DFT results

[r²SCAN+rVV10] monolayer Bi₂Te₃ stacked on monolayer ZrSe₃: interlayer binding energy = 15.0 meV/Å², interlayer spacing = 3.59 angstrom, interface dipole barrier = 0.0243 eV
[r²SCAN+rVV10] Cu2WS4 on HfSSe: interlayer binding energy = 12.6 meV/Å², interlayer spacing = 3.33 angstrom, interface dipole barrier = -0.0243 eV
[r²SCAN+rVV10] monolayer PtTeS stacked on monolayer HfSSe: interlayer binding energy = 14.6 meV/Å², interlayer spacing = 3.32 angstrom, interface dipole barrier = 0.106 eV
[r²SCAN+rVV10] monolayer WSeTe stacked on monolayer WTeSe: interlayer binding energy = 17.8 meV/Å², interlayer spacing = 3.72 angstrom, interface dipole barrier = -0.0946 eV
[r²SCAN+rVV10] monolayer LaOCl stacked on monolayer WSi₂N₄: interlayer binding energy = 15.0 meV/Å², interlayer spacing = 3.26 angstrom, interface dipole barrier = 0.0103 eV
[r²SCAN+rVV10] monolayer CdI₂ stacked on monolayer SnS₂: interlayer binding energy = 10.5 meV/Å², interlayer spacing = 3.60 angstrom, interface dipole barrier = -0.0515 eV
[r²SCAN+rVV10] monolayer GeSe stacked on monolayer HfNBr: interlayer binding energy = 15.6 meV/Å², interlayer spacing = 3.38 angstrom, interface dipole barrier = 0.135 eV
[r²SCAN+rVV10] monolayer ZrSe₃ stacked on monolayer PdS₂: interlayer binding energy = 16.0 meV/Å², interlayer spacing = 3.32 angstrom, interface dipole barrier = -0.0589 eV
[r²SCAN+rVV10] monolayer phosphorene stacked on monolayer PtSe₂: interlayer binding energy = 18.4 meV/Å², interlayer spacing = 3.38 angstrom, interface dipole barrier = -0.0383 eV
[r²SCAN+rVV10] monolayer Ca(OH)₂ stacked on monolayer BiTeBr: interlayer binding energy = 9.77 meV/Å², interlayer spacing = 2.33 angstrom, interface dipole barrier = -0.103 eV
[r²SCAN+rVV10] ZrSeS on MoSi2N4: interlayer binding energy = 16.6 meV/Å², interlayer spacing = 3.31 angstrom, interface dipole barrier = 0.103 eV
[r²SCAN+rVV10] monolayer SbI₃ stacked on monolayer BiOBr: interlayer binding energy = 9.92 meV/Å², interlayer spacing = 3.63 angstrom, interface dipole barrier = 0.0138 eV
[r²SCAN+rVV10] MoSe2 on HfSe2: interlayer binding energy = 15.5 meV/Å², interlayer spacing = 3.53 angstrom, interface dipole barrier = -0.0361 eV
[r²SCAN+rVV10] BiOI on MoSeS: interlayer binding energy = 14.1 meV/Å², interlayer spacing = 3.53 angstrom, interface dipole barrier = -0.179 eV
[r²SCAN+rVV10] monolayer WSi₂N₄ stacked on monolayer InSe: interlayer binding energy = 15.7 meV/Å², interlayer spacing = 3.36 angstrom, interface dipole barrier = -0.135 eV
[r²SCAN+rVV10] monolayer MgBr₂ stacked on monolayer CdI₂: interlayer binding energy = 8.80 meV/Å², interlayer spacing = 3.78 angstrom, interface dipole barrier = -0.0205 eV
[r²SCAN+rVV10] monolayer WS₂ stacked on monolayer TiNBr: interlayer binding energy = 13.7 meV/Å², interlayer spacing = 3.49 angstrom, interface dipole barrier = 0.0413 eV
[r²SCAN+rVV10] monolayer MoₓW₁₋ₓTe₂ (x = 0.75) stacked on monolayer PtSTe: interlayer binding energy = 15.8 meV/Å², interlayer spacing = 3.90 angstrom, interface dipole barrier = -0.0530 eV
[r²SCAN+rVV10] monolayer AlOCl stacked on monolayer SiH: interlayer binding energy = 7.24 meV/Å², interlayer spacing = 2.72 angstrom, interface dipole barrier = -0.0459 eV
[r²SCAN+rVV10] monolayer MoₓW₁₋ₓS₂ (x = 0.25) stacked on monolayer PtSeS: interlayer binding energy = 16.0 meV/Å², interlayer spacing = 3.36 angstrom, interface dipole barrier = -0.0421 eV
[r²SCAN+rVV10] monolayer PtSe₂ stacked on monolayer PtSTe: interlayer binding energy = 15.3 meV/Å², interlayer spacing = 3.62 angstrom, interface dipole barrier = 0.260 eV
[r²SCAN+rVV10] monolayer GaTe stacked on monolayer MoTe₂: interlayer binding energy = 14.0 meV/Å², interlayer spacing = 3.89 angstrom, interface dipole barrier = -0.0122 eV
[r²SCAN+rVV10] SnO on In2Se3-tet: interlayer binding energy = 10.4 meV/Å², interlayer spacing = 3.83 angstrom, interface dipole barrier = -0.0314 eV
[r²SCAN+rVV10] monolayer LaOBr stacked on monolayer MoTe₂: interlayer binding energy = 12.6 meV/Å², interlayer spacing = 3.71 angstrom, interface dipole barrier = -0.0788 eV